According to TASK, MgZnHfSnO₆ [#146] has a hole effective mass (harmonic mean over directions) of 2.405 mₑ.
According to r²SCAN, InGa₂Al₃Sb₆ [#5] has a hole effective mass (harmonic mean over directions) of 0.112 mₑ.
At the PBE level, Ca₄Ti₂SiGeO₁₂ [#139] (remark: doubtful) shows a hole effective mass (harmonic mean over directions) of 1.087 mₑ.
At the r2SCAN+rVV10 level, Mo2S2SeTe [Pm] shows a hole effective mass (harmonic mean over directions) of 0.967 mₑ.
At the PBE+D3(BJ) level, ordered GaTe₀.₅Se₀.₅ [#8] shows a hole effective mass (harmonic mean over directions) of 0.296 mₑ.
According to PBE, ordered Sc₀.₇₅In₀.₂₅N [#221] has a hole effective mass (harmonic mean over directions) of 0.554 mₑ, a highest Γ-point phonon frequency of the simulation cell of 518.6 1/cm and a mixing enthalpy with respect to Fm3̄m ScN and Fm3̄m InN of 55.81 meV per atom.
At the PBE+D3(BJ) level, Al2TeSe [R3m] shows a hole effective mass (harmonic mean over directions) of 0.325 mₑ.
At the rev-vdW-DF2 level, a 2D slab of BN [#42] (3L) shows a hole effective mass (harmonic mean over directions) of 0.695 mₑ.
According to PBE+D3(BJ), Bi₂Sb₂SeS₃Te₂ [#6] (remark: doubtful) has a hole effective mass (harmonic mean over directions) of 0.240 mₑ.
At the PBE level, LaScO₃ [#12] shows a hole effective mass (harmonic mean over directions) of 2.217 mₑ.
At the PBE level, TaNbV₂O₁₀ [#6] (remark: doubtful) shows a hole effective mass (harmonic mean over directions) of 3.842 mₑ.
At the PBEsol level, SrY₂B₂O₇ [#155] shows a hole effective mass (harmonic mean over directions) of 3.687 mₑ.
According to PBEsol+D3, In3Al2GaN6 [Cm] has a hole effective mass (harmonic mean over directions) of 0.287 mₑ and a mixing enthalpy with respect to R3m InGaN₂ and R3m InAlN₂ of -0.962 meV per atom.
At the PBE+D3(BJ) level, HfS₃ [#11] shows a hole effective mass (harmonic mean over directions) of 0.699 mₑ.
According to LDA, Cs₅RbAu₂Ge₈ [#6] (remark: doubtful) has a hole effective mass (harmonic mean over directions) of 0.446 mₑ.
At the r2SCAN+D3(BJ) level, Cd₂Sn₂AsP₃ [#5] shows a hole effective mass (harmonic mean over directions) of 0.120 mₑ.